Calculated properties

1. tetragonal IrCo2Ga3 (No. 123): PBEsol lattice constant a 2.924 Å, lattice constant c 8.601 Å
2. cubic manganese ditelluride (No. 205), arsenic atom occupying a tellurium lattice site (As_Te), 1 in 16: LDA lattice constant a 6.191 Å, mean distance from the doped site to its 3 nearest neighbours 2.473 Å, change in volume per atom -1.009 %
3. orthorhombic CaGa (No. 63), tin atom occupying a gallium lattice site (Sn_Ga), 12.5% Sn: PBEsol lattice constant a 4.165 Å, lattice constant b 11.36 Å, lattice constant c 4.340 Å, mean distance from the doped site to its 2 nearest neighbours 2.775 Å, change in volume per atom 3.540 %
4. NbW2MoSe8 (P3m1): PBE+D3(BJ) lattice constant a 3.315 Å, lattice constant c 25.39 Å
5. RuNiSi2 (P21), Fe substituting for Ru, 12.5% Fe: PBEsol lattice constant a 4.543 Å, lattice constant b 4.583 Å, lattice constant c 4.544 Å, mean distance from the doped site to its 13 nearest neighbours 2.579 Å, change in volume per atom -1.146 %
6. trigonal Sn2S3Se (No. 156), nitrogen atom occupying a sulfur lattice site (N_S) (site 1 of 3), 1 in 12: PBE+D3(BJ) lattice constant a 3.692 Å, lattice constant c 11.57 Å, mean distance from the doped site to its 3 nearest neighbours 2.226 Å, change in volume per atom -2.157 %
7. t-zirconium(IV) oxide, hafnium atom occupying a zirconium lattice site (Hf_Zr), 1 in 8: PBE lattice constant a 3.618 Å, lattice constant c 5.275 Å, mean distance from the doped site to its 4 nearest neighbours 2.072 Å, change in volume per atom -0.231 %
8. CuAu-I AlGaAs2: r2SCAN lattice constant a 4.019 Å, lattice constant c 5.677 Å
9. SiGe (P2/m), C substituting for Ge (next to 1 Ge and 3 Si), 1 in 12: PBE lattice constant a 6.750 Å, lattice constant b 3.901 Å, lattice constant c 9.535 Å, mean distance from the doped site to its 4 nearest neighbours 2.076 Å, change in volume per atom -5.279 %
10. V2Al5 (P4/mbm): PBEsol lattice constant a 8.970 Å, lattice constant c 2.701 Å, density 3.619 g/cm³, mean distance to the nearest neighbour 2.668 Å, shortest distance between two atoms 2.647 Å
11. trigonal Mg2CdZnO4 (No. 156): PBE lattice constant a 3.362 Å, lattice constant c 10.91 Å, density 4.514 g/cm³, mean distance to the nearest neighbour 2.013 Å, shortest distance between two atoms 1.980 Å
12. trigonal Cd8S5Se3 (No. 156), aluminum atom occupying a cadmium lattice site (Al_Cd) (site 7 of 8), 4.17% Al: r2SCAN lattice constant a 4.222 Å, lattice constant c 27.56 Å, mean distance from the doped site to its 4 nearest neighbours 2.422 Å, change in volume per atom -0.215 %